formula, space group, case, method, remark, result
(010)-oriented IrNiY2 surface, P21/m, 8.1 Å film, HISS+SOC, -, D(E) averaged from about 0.2 eV below to about 0.2 eV above E_F 0.508 states/eV per atom
AgAlCu2, Pmmn, -, PBEsol+D3(BJ), -, D(E) averaged from about 0.2 eV below to about 0.2 eV above E_F 0.329 states/eV per atom
Sn5As4P, I4/mmm, "(110) surface, 11.3 Å film", PBEsol, -, D(E) averaged from about 0.2 eV below to about 0.2 eV above E_F 0.389 states/eV per atom
AsAuSr, P-6m2, -, r2SCAN, -, D(E) averaged from about 0.2 eV below to about 0.2 eV above E_F 0.052 states/eV per atom
(111)-oriented CrRh3 surface, Pm-3m, 4.3 Å film, PBEsol, doubtful, D(E) averaged from about 0.2 eV below to about 0.2 eV above E_F 1.565 states/eV per atom
V2W5, -, "(001) thin film, about 14 Å thick ({310} on the underlying cubic axes), with Cr for the outermost W", r2SCAN, doubtful, D(E) averaged from about 0.2 eV below to about 0.2 eV above E_F 0.737 states/eV per atom; DOS spin polarization near E_F -1.46 %; largest atomic spin magnetic moment 3.333 μB
(100)-oriented TeTi5 surface, Cmmm, 6.0 Å film, LDA, -, D(E) averaged from about 0.2 eV below to about 0.2 eV above E_F 1.461 states/eV per atom
(10-10)-oriented Cu3Pt3Ti2 surface, R32, 8.1 Å film, HSE12s, -, D(E) averaged from about 0.2 eV below to about 0.2 eV above E_F 0.419 states/eV per atom
MnTe6Ti2, C2/m, "free-standing 2D crystal, 2 layers", HSE06, -, D(E) averaged from about 0.2 eV below to about 0.2 eV above E_F 0.237 states/eV per atom; DOS spin polarization near E_F 57.04 %; largest atomic spin magnetic moment 3.993 μB
PtRu, P4/mmm, -, HSE06, -, D(E) averaged from about 0.2 eV below to about 0.2 eV above E_F 0.915 states/eV per atom; average band velocity magnitude at E_F 7.238 10⁵ m/s
(101)-oriented Cu3O6Sr2Y surface, P4/mmm, 3.6 Å film, BEEF-vdW, -, D(E) averaged from about 0.2 eV below to about 0.2 eV above E_F 1.273 states/eV per atom
(010)-oriented MoTi surface, Pmmn, 8.9 Å film, PBEsol, -, D(E) averaged from about 0.2 eV below to about 0.2 eV above E_F 1.198 states/eV per atom
Ge2W, -, "(101) thin film, about 12 Å thick, with As for the outermost Ge", LDA, -, D(E) averaged from about 0.2 eV below to about 0.2 eV above E_F 0.326 states/eV per atom
(11-20)-oriented Cu4GaTe5 surface, R3m, 4.2 Å film, PBEsol, doubtful, D(E) averaged from about 0.2 eV below to about 0.2 eV above E_F 0.606 states/eV per atom
(110)-oriented Cu4Rh3 surface, I4/mmm, 9.4 Å film, r2SCAN+SOC, -, D(E) averaged from about 0.2 eV below to about 0.2 eV above E_F 1.226 states/eV per atom
(110)-oriented HfMoNiTi surface, P4mm, 4.5 Å film, HSE06, doubtful, D(E) averaged from about 0.2 eV below to about 0.2 eV above E_F 0.700 states/eV per atom